First-principles data

| Formula | System | Method | Remark | Result |
|---|---|---|---|---|
| gaseous CrO2(NMe2) | name: (dimethylamido)dioxochromium | ωB97M-V//ωB97X-D3(BJ) | not checked against measurements; spin-contaminated | adiabatic IE 8.83 eV |
| pristine molybdenum (110) surface | one impact of a neutral 25 eV Ne atom, incident along the normal, on a line that passes 0.87 Å from Mo at the top and 0.84 Å from Mo 2.1 Å below the top, slab at 0 K | r2SCAN molecular dynamics | one trajectory, not a mean | largest depth attained by Ne along the inward normal from the uppermost host atom (negative above it) -0.83 angstrom; minimum over time of the distance from the projectile to the nearest Mo atom 1.41 angstrom; largest kinetic energy acquired by a recoiling Mo atom of the target 6.89 eV |
| AlN | Sb at the Al position (SbAl), neutral | PBEsol (partly with r2SCAN force constants) + T-matrix | not checked against measurements | minimum resonant phonon-scattering frequency, sharp or broad, from the phase shifts δ(ω) 2.4 THz |
| rearranged amorphous Si3N4 with NH2 and NH groups | one impact of a neutral 50 eV Ar atom, incident at 55° from the normal, on a line that passes 1.34 Å from H 2.4 Å below the top and 1.36 Å from N 3.0 Å below the top, slab at 0 K | PBEsol molecular dynamics | not checked against measurements; one trajectory, not a mean; a learned potential made the glass | largest depth attained by Ar along the inward normal from the uppermost host atom (negative above it) 2.01 angstrom; E_recoil,max (slab atoms) 7.18 eV |